First-principles data

## Co1 Ni1 P2 Sr1 (I-4m2)
PBEsol results
average DOS within approximately ±0.4 eV of the Fermi level: 0.814 states/eV per atom
degree of spin polarisation around E<sub>F</sub>: -3.34 %
maximum atom-resolved spin moment: 0.170 μB

## Hf1 N6 Y5 (C2/m)
PET-OMAD-S (machine-learned potential) results
remark: without LO-TO splitting
highest phonon wavenumber at q = 0 (without LO–TO splitting): 582 cm⁻¹

## ordered W<sub>0.5</sub>Mo<sub>0.5</sub>P<sub>1.25</sub>As<sub>0.75</sub> (Cm), v<sub>As</sub><sup>×</sup> defect (next to 2 Mo, 1 P and 1 W), 36-site supercell, all Δμ = 0 relative to the elemental phases
PBEsol results
ΔE<sub>f</sub>: 3.06 eV

## BaSr2O3 (Immm), (100) surface, 3.7 Å film
r2SCAN results
surface energy: 0.82 J m⁻²

## niobium dicarbide (P6<sub>3</sub>/mmc)
PET-OMAD-S (machine-learned potential) results
remark: doubtful: it relaxed to a cell whose proportions differ from the given one's by over 8%
volume per atom: 8.8 Å3/atom

## Ga1 La2 Pt3 Si4 (P-4m2), v<sub>Si</sub><sup>×</sup> defect (site 1 of 3), 30-atom supercell
PBEsol results
average DOS within approximately ±0.4 eV of the Fermi level: 0.391 states/eV per atom

## ordered GaTe<sub>0.5</sub>Se<sub>0.5</sub> (P-1), Se<sub>Ga</sub><sup>×</sup> defect (site 4 of 4), 32-atom supercell
rVV10 results
calculated HOMO-LUMO energy gap ΔE<sub>HL</sub>: 0.080 eV

## Ir1 Mn2 N1 (P-6m2), Fe<sub>Mn</sub> defect, 1/18 substitution
SevenNet-l3i5 (machine-learned potential) results
ΔE<sub>sub</sub>: -0.04 eV

## WMoCu2Al8 (P312), neutral Mo-on-Cu antisite (next to 9 Al and 3 W), 36-atom cell, from the pure elements
HSE06 results
remark: doubtful: it includes the strain energy of another functional's geometry
ΔE<sub>f</sub>: -2.00 eV

## In1 N3 Sc2 (P2/m), v<sub>In</sub><sup>×</sup> defect, 24-atom supercell
PBEsol results
remark: doubtful: the moment doesn't fit the electron count, so bands are partly filled on this k-mesh
net spin magnetisation per cell: 0.743 μB
maximum atom-resolved spin moment: 0.240 μB

## ordered TiMoS<sub>3.5</sub>Te<sub>0.5</sub> (P3m1), v<sub>S</sub><sup>×</sup> defect (site 4 of 7), 36-atom supercell
rVV10 results
remark: doubtful
net spin magnetisation per cell: 2.024 μB

## L12 NbRh<sub>3</sub>, Ca<sub>Nb</sub> defect, Ca doping level: 12.5%
HISS results
average DOS within approximately ±0.4 eV of the Fermi level: 0.360 states/eV per atom